Simulation summary

Sn–O bond cleavage in Sn(OH)-OSnOH (a cluster model of SnO) by H3PO4 in aqueous solution, pathway with the entering group first bound to the metal, at 1 M etchant with 3 more explicit waters
functional: ωB97M-V/SMD//B3LYP-D4
remark: this method missed its lab check; includes the metal's uptake of water; the metal may hold too few waters; forms with a further bridge, which can be much lower, were left out
ΔE_elec of the reactant complex vs. separated reactants: -176.1 kJ mol⁻¹
ΔE_elec of TS1 (Sn-O formation) vs. separated reactants: -168.9 kJ mol⁻¹
electronic energy ΔE of the intact-bond intermediate with a new non-aqua ligand on the metal, measured from the isolated reactants: -188.7 kJ mol⁻¹
ΔE_elec of the product complex vs. separated reactants: -177.9 kJ mol⁻¹

B–O bond breaking by OH⁻(aq) in the B(OH)2-OSi(OH)3 cluster model of borosilicate glass, 6 additional explicit water molecules, 1 M etchant, associative mechanism
functional: ωB97M-V/SMD//B3LYP-D4
remark: this method missed its lab check
ΔE_elec of the reactant complex vs. separated reactants: -97.6 kJ mol⁻¹
ΔE_elec of TS1 (B-O formation) vs. separated reactants: -74.9 kJ mol⁻¹
electronic energy of the first intermediate (adduct) relative to the separated reactants: -79.2 kJ mol⁻¹
E_el(TS2, 2 H transfers) − E_el(separated reactants): -63.7 kJ mol⁻¹
electronic energy of the addition intermediate Int2 relative to the separated-reactant asymptote: -121.2 kJ mol⁻¹
ΔE(TS3, B–O cleavage) relative to isolated reactants: -79.8 kJ mol⁻¹

the aqueous oxidation of the Si-Si bond of SiH-Si under the dimer of a nine-atom cage cut from Si(100) and capped with H (a cluster model of silicon) by peracetic acid, 3 further explicit waters, etchant at 1 mol/L, multistep oxidation
functional: ωB97M-V/SMD//B3LYP-D4
remark: this method missed its lab check
ΔE_elec of the reactant complex vs. separated reactants: -33.1 kJ mol⁻¹
electronic energy of the intermediate before bond cleavage, relative to separated reactants: 32.6 kJ mol⁻¹
electronic energy of the second transition state relative to the separated reactants (Si-O forms, Si-Si breaks and O-O breaks): 56.0 kJ/mol
ΔE_elec of the product complex vs. separated reactants: -515.8 kJ mol⁻¹

the aqueous cleavage of the Si-C bond of Si(CH3)(OH)2-CH3 (a cluster model of a low-k organosilicate) by HF2⁻, 3 further explicit waters, etchant at 1 mol/L, associative path
functional: ωB97M-V/SMD//B3LYP-D4
remark: this method missed its lab check
ΔE_elec of the reactant complex vs. separated reactants: -47.4 kJ mol⁻¹
ΔE_elec of TS1 (Si-F formation) vs. separated reactants: 7.0 kJ mol⁻¹
electronic energy of the intermediate adduct with respect to the isolated reactants: -1.3 kJ mol⁻¹
E_elec(TS2, Si–C breaking and H transfer) − E_elec(separated reactants): 92.4 kJ mol⁻¹
ΔE_elec of the product complex vs. separated reactants: -152.6 kJ mol⁻¹

aqueous-phase Si–N bond scission via acidic hydrolysis with H3O⁺ at the SiF2-NH site of a SiF2NH(SiH2NH) ring cluster representing silicon nitride, direct reaction in 1 M etchant without forming an adduct, 3 extra explicit solvent waters
functional: ωB97M-V/SMD//B3LYP-D4
remark: this method missed its lab check
ΔE_elec of the reactant complex vs. separated reactants: -28.4 kJ mol⁻¹
ΔE_elec of the product complex vs. separated reactants: -181.3 kJ mol⁻¹

Si–O bond cleavage of Si(C2H5)(CH3)2–OSiH3 by HF in aqueous solution (cluster model of a silylated oxide or low-k dielectric film), direct reaction in 1 M etchant without forming an adduct, 3 extra explicit solvent waters
functional: ωB97M-V/SMD//B3LYP-D4
remark: this method missed its lab check
ΔE_elec of the reactant complex vs. separated reactants: -26.8 kJ mol⁻¹
ΔE(TS) from separated reactants, Si–F formation, Si–O cleavage, 4 H transfers: 45.2 kJ mol⁻¹
ΔE_elec of the product complex vs. separated reactants: -37.1 kJ mol⁻¹

the aqueous cleavage of the In-O bond of In(OH)2(H2O)-OSi(OH)3 (a cluster model of a silicate of In) by H3PO4, 3 further explicit waters, etchant at 1 mol/L, a path on which the metal first binds the new group
functional: ωB97M-V/SMD//B3LYP-D4
remark: this method missed its lab check; includes the metal's uptake of water; the metal may hold too few waters; forms with a further bridge, which can be much lower, were left out
ΔE_elec of the reactant complex vs. separated reactants: -150.6 kJ mol⁻¹
ΔE_elec of TS1 (In-O formation) vs. separated reactants: -135.5 kJ mol⁻¹
electronic energy ΔE of intermediate 1 (bond unbroken, new ligand other than H₂O on the metal centre) with respect to the free reactants: -179.2 kJ mol⁻¹
E_el(TS2, 2 H transfers) − E_el(separated reactants): -137.9 kJ mol⁻¹
E_el(INT2) − E_el(separated reactants) with the bond intact and a new non-H2O ligand on the metal: -161.0 kJ mol⁻¹
ΔE(TS3, In–O cleavage) relative to isolated reactants: -125.4 kJ mol⁻¹

Ga–O bond cleavage in Ga(OH)F(H2O)-OGa(OH)2(H2O) (a cluster model of Ga2O3) by HCl in aqueous solution, 1 M pre-complexed etchant, +3 explicit H2O, new metal-ligand bond forms first
functional: ωB97M-V/SMD//B3LYP-D4
remark: this method missed its lab check; includes the metal's uptake of water; the metal may hold too few waters; forms with a further bridge, which can be much lower, were left out
ΔE_elec of the reactant complex vs. separated reactants: -135.6 kJ mol⁻¹
ΔE_elec of TS1 (Ga-Cl formation) vs. separated reactants: -105.4 kJ mol⁻¹
electronic energy ΔE of the intact-bond intermediate with a new non-aqua ligand on the metal, measured from the isolated reactants: -134.7 kJ mol⁻¹
electronic energy of TS2 (Ga-O bond cleavage) relative to the separated reactants: -104.6 kJ mol⁻¹

the aqueous oxidation of the In-As bond of In(OH)2(H2O)-AsH2 (a cluster model of InAs) by H2O2, no further explicit waters, etchant at 1 mol/L, multistep oxidation
functional: ωB97M-V/SMD//B3LYP-D4
remark: this method missed its lab check; includes the metal's uptake of water; the metal may hold too few waters
ΔE_elec of the reactant complex vs. separated reactants: -54.1 kJ mol⁻¹
electronic energy of the first intermediate relative to the separated reactants (with the bond whole and no new group other than water on the metal after the oxidant has split): -275.1 kJ/mol
E_el(TS2, 2 H transfers) − E_el(separated reactants): -261.9 kJ mol⁻¹
electronic energy of the second intermediate relative to the separated reactants (with the bond whole and no new group other than water on the metal after the oxidant has split): -299.0 kJ/mol
ΔE‡_elec (separated reactants → TS3, In–O bond formation): -285.0 kJ mol⁻¹
electronic energy of the third intermediate relative to the separated reactants (with the bond whole and a new group other than water on the metal after the oxidant has split): -298.6 kJ/mol

H2F3⁻-mediated Si–O bond scission in the SiO2 model cluster Si(OSiH3)2(OH)-OH in water, 3 additional explicit water molecules, 1 M etchant, associative mechanism
functional: ωB97M-V/SMD//B3LYP-D4
remark: this method missed its lab check
ΔE_elec of the reactant complex vs. separated reactants: -57.7 kJ mol⁻¹
E_elec rel. to isolated reactants (TS1, Si-F formation/H transfer): -27.1 kJ mol⁻¹
electronic energy of the intermediate adduct with respect to the isolated reactants: -64.1 kJ mol⁻¹
electronic energy of TS2 (Si-O bond cleavage) relative to the separated reactants: -51.9 kJ mol⁻¹
ΔE_elec of the product complex vs. separated reactants: -63.4 kJ mol⁻¹

F⁻-induced Si–H bond scission in the SiGeSn model cluster Si(SiH3)(SnH3)(OH)–H in water, 3 additional explicit water molecules, 1 M etchant, associative mechanism
functional: ωB97M-V/SMD//B3LYP-D4
remark: this method missed its lab check
ΔE_elec of the reactant complex vs. separated reactants: -48.9 kJ mol⁻¹
electronic energy of the intermediate adduct with respect to the isolated reactants: -41.9 kJ mol⁻¹
electronic energy of the second transition state relative to the separated reactants (Si-H breaks and 3 H transfers): 29.5 kJ/mol
ΔE_elec of the product complex vs. separated reactants: -85.0 kJ mol⁻¹

Zr silicate Zr-O scission by OH⁻ (ZrF3-OSi(OH)3 cluster, aqueous phase), 3 additional explicit water molecules, 1 M etchant, hydrolysis
functional: ωB97M-V/SMD//B3LYP-D4
remark: this method missed its lab check; includes the metal's uptake of water; the metal may hold too few waters; forms with a further bridge, which can be much lower, were left out
ΔE_elec of the reactant complex vs. separated reactants: -212.8 kJ mol⁻¹
electronic barrier to Zr–O bond scission measured from the separated reactants: -158.0 kJ mol⁻¹
ΔE_elec of the product complex vs. separated reactants: -185.7 kJ mol⁻¹

aqueous-phase reaction Si(CF3)(OH)2-OSiH3 + HF + H3O⁺ breaking the Si-O bond (cluster model of a low-k film or silane monolayer), associative route in 1 M pre-associated etchant with 3 extra explicit solvent waters
functional: ωB97M-V/SMD//B3LYP-D4
remark: this method missed its lab check
ΔE_elec of the reactant complex vs. separated reactants: -42.9 kJ mol⁻¹
E_elec rel. to isolated reactants (TS1, Si-F formation/H transfer): -34.2 kJ mol⁻¹
electronic energy of the first intermediate (adduct) relative to the separated reactants: -64.2 kJ mol⁻¹
relative electronic energy of TS2 (H transfer, separated reactants as zero): -49.6 kJ mol⁻¹
electronic energy of the addition intermediate Int2 relative to the separated-reactant asymptote: -55.8 kJ mol⁻¹
ΔE(TS3, Si–O cleavage) relative to isolated reactants: -47.8 kJ mol⁻¹

Si-Si bond of Si(OH)2-Si on an edge of an H-terminated ten-atom silicon cluster (a (100) surface model), oxidized by H2O2 in the presence of HF in water, 3 extra waters included explicitly, relative to the preassociated etchant at 1 M, multistep oxidation path
functional: ωB97M-V/SMD//B3LYP-D4
remark: this method missed its lab check
ΔE_elec of the reactant complex vs. separated reactants: -47.1 kJ mol⁻¹
E_elec rel. to isolated reactants (TS1, Si-O formation/H transfer): 4.5 kJ mol⁻¹
electronic energy of the intermediate adduct with respect to the isolated reactants: -1.2 kJ mol⁻¹
electronic energy of the second transition state relative to the separated reactants (Si-O forms, Si-Si breaks, O-O breaks and 2 H transfers): 24.4 kJ/mol
ΔE_elec of the product complex vs. separated reactants: -569.8 kJ mol⁻¹

W–O bond cleavage in WO2(OH)-OWO2OH (a cluster model of WO3) by HF in aqueous solution, pathway with the entering group first bound to the metal, at 1 M etchant with 2 more explicit waters
functional: ωB97M-V/SMD//B3LYP-D4
remark: this method missed its lab check; includes the metal's uptake of water; the metal may hold too few waters; forms with a further bridge, which can be much lower, were left out
ΔE_elec of the reactant complex vs. separated reactants: -79.3 kJ mol⁻¹
E_elec rel. to isolated reactants (TS1, W-F formation/H transfer): -69.9 kJ mol⁻¹
electronic energy ΔE of intermediate 1 (bond unbroken, new ligand other than H₂O on the metal centre) with respect to the free reactants: -115.9 kJ mol⁻¹
E_el(TS2, 2 H transfers) − E_el(separated reactants): -61.1 kJ mol⁻¹
E_el(INT2) − E_el(separated reactants) with the bond intact and a new non-H2O ligand on the metal: -106.0 kJ mol⁻¹
ΔE_elec of the product complex vs. separated reactants: -93.4 kJ mol⁻¹

Si-O bond cleavage in Si(OH)F2-OH by H2F3⁻ in aqueous solution, 3 additional explicit water molecules, 1 M etchant, associative mechanism
functional: ωB97M-V/SMD//B3LYP-D4
remark: this method missed its lab check
ΔE_elec of the reactant complex vs. separated reactants: -60.9 kJ mol⁻¹
E_elec rel. to isolated reactants (TS1, Si-F formation/H transfer): -33.9 kJ mol⁻¹
electronic energy of the first intermediate (adduct) relative to the separated reactants: -85.2 kJ mol⁻¹
relative electronic energy of TS2 (H transfer, separated reactants as zero): -54.9 kJ mol⁻¹
electronic energy of the addition intermediate Int2 relative to the separated-reactant asymptote: -74.3 kJ mol⁻¹
ΔE(TS3, Si–O cleavage) relative to isolated reactants: -48.0 kJ mol⁻¹